Crystal  Case  Theory  Formation energy with Fermi level in mid gap [eV]
S4Sc2Zn thiospinel  F_S defect, in the growth limit that most favours this defect  r²SCAN with HSE06 band edges  -0.21